## CsNaTe in P4/nmm, (100) facet, 13.1 Å film
hybrid DFT (HSE06) results
calculated E_gap: 2.5 eV

## TiTaMoIr in F-43m, (110) facet, 8.9 Å film
DFT (PBEsol) results
calculated E_gap: 0.0 eV

## Rb2Ga2Se3S in P1
hybrid DFT (HSE06) results
calculated E_gap: 3.5 eV

## Ca4ZrPd5, (110) film, about 10 Å thick ({110} on the underlying cubic axes), with La for the outermost Ca
DFT (r2SCAN) results
calculated E_gap: 0.0 eV

## PbSnTe2 in R3m, (11-20) facet, 4.4 Å film
MS2 results
calculated E_gap: 0.9 eV

## rhombohedral KO3I
SCAN results
calculated E_gap: 2.5 eV
measured: KO3I (P1): optical gap = 4.02 eV (single crystal, 298 K, optical absorption edge)

## C3N2H4I in C2/m
MS1 results
calculated E_gap: 3.2 eV

## Cs2MnF2Cl4 in I4/mmm, (100) facet, 13.8 Å film
hybrid DFT (HSE06) results
calculated E_gap: 2.0 eV